First-principles data

r²SCAN+rVV10 run on Mg and Hf co-doped wurtzite AlN (8.33% and 8.33% of cation sites, respectively), film orientation (0001), +1% biaxial strain, single quasi-random Al40Mg4Hf4N48 supercell, lowest unconstrained path located for switching 48 formula units finished: transition-state cell volume normalised by the number of cation sites = 22.08 Å³, c/a ratio at the transition state = 1.552, theoretical bandgap (at the transition state) = 2.9 eV
r²SCAN+rVV10 run on polar orthorhombic HfO2 (space group 29) with cation-site Sc at 6.25% and compensating O vacancies on 1.56% of the O sublattice, film orientation (001), -1% biaxial strain, single quasi-random Hf30Sc2O63 supercell, lowest unconstrained path located for switching 32 formula units finished: transition-state cell volume normalised by the number of cation sites = 32.79 Å³, theoretical bandgap (at the transition state) = 4.1 eV
r²SCAN+rVV10 run on AlN:Mg,Si (16.7 and 16.7 cat%, respectively), layered hexagonal structure with the layers fixed flat, wz (0001) in-plane lattice, ε∥ = +2%, 1 SQS, Al32Mg8Si8N48 finished: cell volume divided by the number of cation sites = 18.88 Å³, c/a = 1.357, mean biaxial stress (tension positive) = -18.5 GPa
r²SCAN+rVV10 run on polar orthorhombic ZrO2 (space group 29) with cation-site Lu at 6.25% and compensating O vacancies on 1.56% of the O sublattice, Zr30Lu2O63 SQS (one configuration), (111) film strained biaxially by -2%, collective polarization reversal with role reversal of polar and spacer layers finished: transition-state cell volume normalised by the number of cation sites = 33.57 Å³, theoretical bandgap (at the transition state) = 4.0 eV
r²SCAN+rVV10 run on polar orthorhombic ZrO2 (space group 29) with cation-site Be at 3.12% and compensating O vacancies on 1.56% of the O sublattice, (001) epitaxial film, biaxial strain of 0%, alloy modelled by one Zr31BeO63 SQS, spatially uniform switching by oxygen transit through the metal planes, via Pbcm finished: transition-state cell volume normalised by the number of cation sites = 32.93 Å³, theoretical bandgap (at the transition state) = 3.5 eV
r²SCAN+rVV10 run on ZrO2:Sn (Pca2₁, Sn on 6.25% of cation sites), (111) layer biaxially strained by +2%, one Zr30Sn2O64 quasirandom cell, no configurational averaging finished: cell volume divided by the number of cation sites = 34.71 Å³, mean polar displacement of the anions from their fluorite sites = 0.242 angstrom, mean biaxial stress (tension positive) = 5.3 GPa
r²SCAN+rVV10 run on Na and In co-doped wurtzite ZnO (4.17% and 4.17% of cation sites, respectively), 0 GPa, one Zn44Na2In2O48 quasirandom supercell, spatially uniform +P to −P switching through P6_3/mmc finished: transition-state cell volume normalised by the number of cation sites = 22.84 Å³, c/a ratio at the transition state = 1.295, theoretical bandgap (at the transition state) = 1.2 eV
r²SCAN+rVV10 run on S-doped wurtzite ZnO (8.33% anion substitution), zero stress, Zn48O44S4 supercell, lowest-energy unconstrained polarization switching path found for 48 formula units finished: transition-state cell volume normalised by the number of cation sites = 24.90 Å³, c/a ratio at the transition state = 1.607, theoretical bandgap (at the transition state) = 1.3 eV
r²SCAN+rVV10 run on Zn and Ti co-doped wurtzite AlN (8.33% and 8.33% of cation sites, respectively), (0001) epitaxial film, biaxial strain of +3%, alloy modelled by one Al40Zn4Ti4N48 SQS, spatially uniform P reversal passing through hexagonal BN-like layers finished: transition-state cell volume normalised by the number of cation sites = 19.49 Å³, c/a ratio at the transition state = 1.334, theoretical bandgap (at the transition state) = 1.5 eV
r²SCAN+rVV10 run on layered hexagonal (held flat) GaN with Ca on 8.33% of the cation sites and Hf on 8.33% of the cation sites, clamped to the wurtzite phase's (0001) plane at 0% biaxial strain, one quasi-random Ga40Ca4Hf4N48 cell finished: cell volume divided by the number of cation sites = 23.03 Å³, c/a = 1.532, mean biaxial stress (tension positive) = -17.5 GPa
r²SCAN+rVV10 run on ZrO2:(Y,W) in the polar Pca2₁ phase, on 12.5% and 6.25% of cation sites respectively, at zero stress, one Zr26Y4W2O64 SQS realization, spatially uniform switching, roles of polar and spacer layers exchanged finished: transition-state cell volume normalised by the number of cation sites = 34.76 Å³, theoretical bandgap (at the transition state) = 2.9 eV
r²SCAN+rVV10 run on zincblende Zn0.67Mg0.33O with 4.17% Ge and 4.17% charge-compensating vacancies on the cation sublattice, fully relaxed, single Zn28Mg16Ge2O48 SQS finished: cell volume divided by the number of cation sites = 23.55 Å³